DFT results

1. AlN(0001) with 0.75 ML OH and 0.25 ML H2O together capping every top Al atom, surface O atom (bonded to Al, and to Si of the adsorbate; level with the adsorbate-free surface's top heavy atom) beside reacted SiH2Cl2 (split into ClH2Si (on O) and Cl (with no bond to the surface)), coverage 1.00 per nm²: r2SCAN+rVV10 (remark: the slab has an unscreened polarization field; the surface is metastable, as it has a lower form; other products may be lower) bond distance R(O–Al) 1.73 Å, length of the O-Si bond to the adsorbed species 1.60 Å